Simulation summary

Compound, System, Theory, Remark, "Core-level Ge 3d5/2 binding-energy shift (relative to Ge bonded to 4 O in gaseous Ge(OMe)4, after adding the adsorbate-free surface's work function) [eV]", "Initial-state part of the Ge 3d5/2 shift (relative to Ge bonded to 4 O in gaseous Ge(OMe)4, after adding the adsorbate-free surface's work function) [eV]", "Final-state (screening) part of the Ge 3d5/2 shift (relative to Ge bonded to 4 O in gaseous Ge(OMe)4, after adding the adsorbate-free surface's work function) [eV]"
bare Cu(111), "Ge atom (bonded to 4 O, and to Cu of the surface) of intact adsorbed Ge(OMe)4, coverage 1.14 per nm²", r2SCAN ΔSCF on r2SCAN+rVV10 geometries, "not checked against measurements; a 3p hole stands in for the 3d one; at best metastable, as a reacted form is lower", -2.83, 0.01, -2.84